Computed values

When the homogeneous gas reaction in which TiCl4 and AlH(CH3)2 swap ligands to yield TiHCl3 and Al(CH3)2Cl is calculated with collision-limit rate theory on PBE0-D3(BJ)//ωB97X-D3(BJ) (remark: not checked against measurements; no saddle was found, and the real rate may be far lower), the log10 of an upper bound on the rate constant in cm³ molecule⁻¹ s⁻¹ (100 °C, high-pressure limit) is -9.6, the log10 of an upper bound on the rate constant in cm³ molecule⁻¹ s⁻¹ (200 °C, high-pressure limit) is -9.5, the log10 of an upper bound on the rate constant in cm³ molecule⁻¹ s⁻¹ (300 °C, high-pressure limit) is -9.5 and the log10 of an upper bound on the rate constant in cm³ molecule⁻¹ s⁻¹ (400 °C, high-pressure limit) is -9.4.